DFT results

compound	symmetry	system	functional	remark	result
monoclinic MgPbSSe	No. 10	neutral lead-on-sulfur antisite, 32-atom cell, from the pure elements	DFT (r2SCAN)	-	formation energy 3.88 eV
tetragonal LaYInGa	No. 99	neutral lanthanum-on-yttrium antisite, 32-atom cell	DFT (r2SCAN)	-	mean outward relaxation of the nearest neighbours around the defect 0.069 Å; largest displacement of a host atom 0.080 Å
CsNO2	P3121	Ge substituting for N, 5.56% Ge	hybrid DFT (HSE06)	doubtful	calculated maximum bandgap in the neighbourhood of the Fermi energy 2.230 eV
tetragonal ordered Ba0.5Ca0.5	No. 129	(100)-oriented surface, 9.3 Å film	hybrid DFT (HSE06)	-	E_vac − E_F 2.54 eV
orthorhombic Nb4WCr3N4	No. 38	-	BEEF-vdW	-	electronic DOS in a window of about ±0.4 eV centered on the Fermi energy 0.378 states/eV per atom
Fe2Al	-	(0001) thin film, about 10 Å thick ({111} on the underlying cubic axes), with Cr for the outermost Fe	hybrid DFT (HSE06)	-	electronic DOS in a window of about ±0.2 eV centered on the Fermi energy 0.309 states/eV per atom; spin polarization ratio near the Fermi energy 16.35 %; largest local magnetic moment (spin contribution) 3.898 Bohr magnetons
monoclinic In6As5Sb	No. 5	iron at the indium position (next to 4 As), 1 in 24	DFT (PBEsol)	doubtful: the moment doesn't fit the electron count, so bands are partly filled on this k-mesh	total magnetization of the cell 4.496 Bohr magnetons; largest local magnetic moment (spin contribution) 3.178 Bohr magnetons
triclinic BiInSb6Te12	No. 1	-	HSE06+D3(BJ)	-	calculated maximum bandgap in the neighbourhood of the Fermi energy 0.421 eV; calculated energy separation between the highest filled and lowest empty states 0.421 eV
tetragonal Y4Ga2N	No. 139	(001)-oriented surface, 22.3 Å film	DFT (PBEsol)	-	electronic DOS in a window of about ±0.2 eV centered on the Fermi energy 0.493 states/eV per atom
In2Ti2O7	C2/m	-	DFT (r2SCAN)	-	cell parameter a 6.499 Å; b lattice parameter 9.085 Å; lattice constant c 5.219 Å
rhombohedral Y2NO	No. 166	arsenic at the nitrogen position, 1 in 7	DFT (r2SCAN)	-	substitution energy E_sub 3.10 eV
orthorhombic ordered In0.8Ga0.2As0.4Sb0.6	No. 44	(100)-oriented surface, 8.9 Å film	DFT-LDA	-	ionization potential 4.74 eV